Computed values

Within r²SCAN, La4ScN4 (I4/m) is found to have a ρ_calc of 6.29 g/cm³, a ΔE vs. competing phases of 142 meV/atom, a cohesive energy per atom of 5.70 eV/atom and an electronic density of states at the Fermi level N(E_F) of 0.39 per eV per atom.
The (010) facet of OSc3Zr (Cm) was studied in r²SCAN, where its surface formation energy equals 1.51 J/m2.
Mo31S64Zr (P-6m2) was studied in HSE, where its theoretical energy gap equals 0.20 eV.
Within vdW-DF-cx, ScSe3 (P2_1/m) is found to have a ρ_calc of 5.17 g/cm³, a ΔE vs. competing phases of 104 meV/atom and an electronic density of states at the Fermi level N(E_F) of 0.46 per eV per atom.